Computed values

LDA run on sodium bismuth fluoride (#166) finished: static dielectric constant κ = 14.5
PBEsol run on wurtzite AlN (P63mc), on the lattice of GaN finished: static dielectric constant κ = 9.6 [experimental value: unstrained AlN (P63mc): static permittivity = 8.7 (at 10 GHz)]
PBE run on NaAgClBr (#160), +3% equibiaxial strain in (0001) finished: static dielectric constant κ = 12.9
r²SCAN run on calcite-type aluminum orthoborate (#167), +3% equibiaxial strain in (0001) finished: static dielectric constant κ = 9.3
PBE run on MgZnSe2 (#156), +1% uniaxial strain parallel to [1-100] finished: static dielectric constant κ = 9.1
PBEsol run on CdZnSe2 (#160) (remark: doubtful) finished: static dielectric constant κ = 11.5
RPBE+D3 run on zinc-blende aluminium phosphide (#216), external pressure of 3 GPa finished: static dielectric constant κ = 10.0 [experimental value: AlP (zincblende, F-43m) at ambient pressure: static permittivity = 9.8 (298 K)]
PBEsol run on NaCl-type sodium bromide finished: static dielectric constant κ = 6.5 [experimental value: static permittivity = 5.99 (NaCl structure)]
LDA run on Al2AsP (#115) finished: static dielectric constant κ = 11.0
PBEsol run on MgZnO2 (#156), external pressure of 10 GPa finished: static dielectric constant κ = 6.9
PBEsol run on MgPbAl4O8 (F-43m) finished: static dielectric constant κ = 10.4
PBEsol run on titanium orthosilicate (#65), +1.5% uniaxial strain parallel to [001] (remark: doubtful) finished: static dielectric constant κ = 98.1 [experimental value: Ti0.5Si0.5O2 (alloy): static permittivity = 23 (sol-gel film calcined at 600 C, 0.5 kHz to 13 MHz, approximate)]